| Compound | Symmetry | Functional | Result | experimental value |
|---|---|---|---|---|
| B1 table salt | - | DFT (PBE) | lattice constant a 5.693 Å | a = 5.63 Å (NaCl type, 298 K) |
| copper(II) metaarsenite | P42/mbc | revTPSS | lattice constant a 8.770 Å; lattice constant c 5.558 Å | a = 8.55 Å (trippkeite) |